V3W3Mo [P-1] was studied in r²SCAN, where its plasma frequency equals 5.09 eV, its rms Fermi velocity equals 4.86 ×10⁵ m/s, its resistivity times mean free path equals 10.3 ×10⁻¹⁶ Ω m², its lowest plasma frequency equals 4.63 eV, its highest plasma frequency equals 5.68 eV and its resistivity times mean free path along best axis equals 8.61 ×10⁻¹⁶ Ω m².
Within r²SCAN, Sc3Ni7P4 [C2/m] is found to have a plasma frequency of 1.98 eV, a rms Fermi velocity of 1.83 ×10⁵ m/s, a resistivity times mean free path of 26.2 ×10⁻¹⁶ Ω m², a lowest plasma frequency of 1.63 eV, a highest plasma frequency of 2.26 eV and a resistivity times mean free path along best axis of 19.9 ×10⁻¹⁶ Ω m².
La5Sn2Sb [I4/mcm] was studied in r²SCAN, where its plasma frequency equals 1.64 eV, its rms Fermi velocity equals 2.28 ×10⁵ m/s, its resistivity times mean free path equals 45.7 ×10⁻¹⁶ Ω m², its lowest plasma frequency equals 1.37 eV, its highest plasma frequency equals 1.75 eV and its resistivity times mean free path along best axis equals 40.5 ×10⁻¹⁶ Ω m².
NiPdSe [No. 62] was studied in r²SCAN, where its plasma frequency equals 3.31 eV, its rms Fermi velocity equals 3.33 ×10⁵ m/s, its resistivity times mean free path equals 16.2 ×10⁻¹⁶ Ω m², its lowest plasma frequency equals 2.76 eV, its highest plasma frequency equals 3.93 eV and its resistivity times mean free path along best axis equals 12.2 ×10⁻¹⁶ Ω m².
ZrIrCu [No. 63] was studied in r²SCAN, where its plasma frequency equals 4.10 eV, its rms Fermi velocity equals 4.25 ×10⁵ m/s, its resistivity times mean free path equals 13.7 ×10⁻¹⁶ Ω m², its lowest plasma frequency equals 3.82 eV, its highest plasma frequency equals 4.24 eV and its resistivity times mean free path along best axis equals 12.2 ×10⁻¹⁶ Ω m².
Ti3V2Mo3 [Immm] was studied in r²SCAN, where its plasma frequency equals 4.88 eV, its rms Fermi velocity equals 3.28 ×10⁵ m/s, its resistivity times mean free path equals 7.27 ×10⁻¹⁶ Ω m², its lowest plasma frequency equals 4.17 eV, its highest plasma frequency equals 5.71 eV and its resistivity times mean free path along best axis equals 5.11 ×10⁻¹⁶ Ω m².
Within r²SCAN, HfTiBiAs [No. 187] is found to have a plasma frequency of 2.08 eV, a rms Fermi velocity of 3.24 ×10⁵ m/s, a resistivity times mean free path of 40.5 ×10⁻¹⁶ Ω m², a lowest plasma frequency of 1.89 eV, a highest plasma frequency of 2.17 eV and a resistivity times mean free path along best axis of 36.3 ×10⁻¹⁶ Ω m².
SrNb4O8 [Cm] was studied in r²SCAN, where its plasma frequency equals 1.79 eV, its rms Fermi velocity equals 3.21 ×10⁵ m/s, its resistivity times mean free path equals 52.1 ×10⁻¹⁶ Ω m², its lowest plasma frequency equals 1.14 eV, its highest plasma frequency equals 2.10 eV and its resistivity times mean free path along best axis equals 38.3 ×10⁻¹⁶ Ω m².